At the HISS level, an oxygen monovacancy (V(O)) in monoclinic zirconium(IV) oxide (P2_1/c, monoclinic) (4-coordinate O site, mean O–Zr bond length 2.21 Å, spin-only moments 0 μB (charge 0) and 1 μB (charge -1)) (remark: such values missed their lab check) shows an optical ionization energy (vertical) for electron detrapping from charge -1 of 1.18 eV.

According to HSE06 hybrid DFT, As on Si's site next to a vacancy of O in alpha-quartz SiO2 (P3221) (net spin 0 μB at charge +1 and 1 μB at charge 0, in a metastable form at charge 0) (remark: such energies were too low in their lab check) has an optical ionization energy (vertical) for electron detrapping from charge 0 of 5.63 eV and an E_em for hole capture at q = 0 (vertical, if radiative) of 2.19 eV.

According to r2SCAN meta-GGA, a silicon substitutional on aluminum (Si(Al)) in wurtzite aluminium nitride (overall spin moment 1 μB when the defect charge is 0, 0 μB when it is -1) (remark: one charge is never the lowest (negative U); such energies were too low in their lab check) has an optical ionization energy (vertical) for electron detrapping from charge -1 of 1.86 eV and an E_em for hole capture at q = -1 (vertical, if radiative) of 3.04 eV.

According to DD-r2SCAN, F on C's site in 4H-SiC (P63mc) (on the quasi-cubic site of C, net spin 0 μB at charge +1 and 1 μB at charge 0) (remark: such values missed their lab check) has an optical ionization energy (vertical) for electron detrapping from charge 0 of 1.39 eV and an E_em for hole capture at q = 0 (vertical, if radiative) of 2.12 eV.

At the HSE06 hybrid DFT level, the hydrogen-hydrogen pair (H(i)–H(i)) in monoclinic hafnium(IV) oxide (overall spin moment 0 μB when the defect charge is 0, 1 μB when it is -1) (remark: one charge is never the lowest (negative U); such energies were too low in their lab check) shows an optical ionization energy (vertical) for electron detrapping from charge -1 of 1.70 eV.

At the DD-r2SCAN level, Mg on Hf's site in HfZrO4 (Pc) (net spin 1 μB at charge -1 and 0 μB at charge -2) (remark: one charge is never the lowest (negative U); the host also self-traps holes; such values missed their lab check) shows a vertical excitation energy from the VBM to the defect level, initial charge state -1 of 3.01 eV.

According to HISS, gold at an interstitial site (Au(i)) in wurtzite gallium mononitride (P6_3mc, hexagonal) (net magnetization 0 μB (q = +1), 1 μB (q = 0), metastable geometry for q = +1) (remark: such values missed their lab check) has an optical ionization energy (vertical) for electron detrapping from charge 0 of 1.64 eV and an E_em for hole capture at q = 0 (vertical, if radiative) of 2.42 eV.

According to HISS, a vacancy of In next to a vacancy of O in InGaZnO4 (P2/m) (with its cations ordered, on the In site with 6 O neighbours at a mean 2.19 Å and the O site with 3 In + 1 Zn neighbours at a mean 2.12 Å, net spin 1 μB at charge +2 and 2 μB at charge +1, in a metastable form at charge +1) (remark: one charge is never the lowest (negative U); such values missed their lab check) has an optical ionization energy (vertical) for electron detrapping from charge +1 of 1.54 eV and an E_em for hole capture at q = +1 (vertical, if radiative) of 2.50 eV.

According to DD-r2SCAN, the gallium-carbon pair (Ga(Si)–C(i)) in diamond cubic elemental silicon (net magnetization 0 μB (q = +1), 1 μB (q = 0), metastable geometry for q = 0) (remark: it has rearranged away from the named sites; such values missed their lab check) has an optical ionization energy (vertical) for electron detrapping from charge 0 of 0.78 eV and an E_em for hole capture at q = 0 (vertical, if radiative) of 0.37 eV.

According to HSE06 hybrid DFT, Ga on Al's site in alpha-Al2O3 (R-3c) (net spin 1 μB at charge -1 and 0 μB at charge -2) (remark: one charge is never the lowest (negative U); such energies were too low in their lab check) has an optical ionization energy (vertical) for electron detrapping from charge -2 of 2.64 eV and an E_em for hole capture at q = -2 (vertical, if radiative) of 5.47 eV.

At the r2SCAN meta-GGA level, a gallium monovacancy (V(Ga)) in beta-gallium sesquioxide (Ga site type: 4 × O at mean 1.84 Å, spin polarization 1 μB at q = 0 and 2 μB at q = -1, metastable minimum used for q = 0) (remark: one charge is never the lowest (negative U); may be a broken-symmetry spin state; the host also self-traps holes; such energies were too low in their lab check) shows a vertical excitation energy from the VBM to the defect level, initial charge state 0 of 1.44 eV.

At the HSE06 hybrid DFT level, an arsenic substitutional on nitrogen (As(N)) in β-trisilicon tetranitride (3-coordinate N site, mean N–Si bond length 1.74 Å, spin-only moments 0 μB (charge -2) and 1 μB (charge -3)) (remark: it has rearranged away from the named sites; one charge is never the lowest (negative U); such energies were too low in their lab check) shows an optical ionization energy (vertical) for electron detrapping from charge -3 of 1.64 eV and an E_em for hole capture at q = -3 (vertical, if radiative) of 4.13 eV.

According to r2SCAN meta-GGA, a manganese substitutional on lanthanum (Mn(La)) in A-type lanthanum sesquioxide (overall spin moment 4 μB when the defect charge is 0, 5 μB when it is -1) (remark: such energies were too low in their lab check) has an optical ionization energy (vertical) for electron detrapping from charge -1 of 3.89 eV.

According to HISS, an oxygen self-interstitial (O(i)) in cubic diindium trioxide (overall spin moment 1 μB when the defect charge is +1, 0 μB when it is 0) (remark: the host also self-traps holes; such values missed their lab check) has a vertical excitation energy from the VBM to the defect level, initial charge state +1 of 3.13 eV.